Simulation summary

- Ag1 Cu3 Ni1 (R3m): r2SCAN+rVV10 density of states within about 0.2 eV of the Fermi level 0.442 states/eV per atom, spin polarisation near the Fermi level -28.15 %, largest spin moment on one atom 0.479 μB
- Ag1 Hf1 Mg1 Zr1 (110) (P4mm), 4.5 Å film: r²SCAN density of states within about 0.2 eV of the Fermi level 0.686 states/eV per atom